Calculated properties

When an N atom (in F2N; bonded to 2 F, and to C of the surface) of reacted NF3 (split into CH3F2N (with CH3 from the slab, with no bond to the surface) and F (on Si)) on α-cristobalite SiO2(101) with 2.4 OSiMe3 and 2.4 OH per nm² (coverage 0.61 per nm²) is calculated with r2SCAN ΔSCF on r2SCAN+rVV10 geometries (remark: its lab check passed, but had no case like this; one of several forms of this termination; other products may be lower; less sure, as electrons probably drifted into a level that the hole pulls down), the N 1s binding energy (referenced to the vacuum level of the adsorbate-free surface, calibrated to one measured line) is 408.81 eV. We ran HSE06 ΔSCF on r2SCAN+rVV10 geometries on an N atom (in C5H15N2Si; bonded to 2 C and Si; one of 2 alike) of the adsorbed product of the step N-H* + SiMe2(NMe2)2 → N-SiMe(NMe2)2* + CH4 on NH2/NH-terminated β-Si3N4(0001) with 6.0 NH2 nm⁻² and 6.0 NH nm⁻² (adsorbed at a surface density of 0.67 × 10¹⁴ per cm²) (remark: its lab check passed, but had no case like this; the product may have lower forms) and found that its N 1s binding energy (referenced to the vacuum level of the adsorbate-free surface, calibrated to one measured line) is 402.50 eV and its ΔBE(N 1s) vs. the substrate peak is 2.07 eV.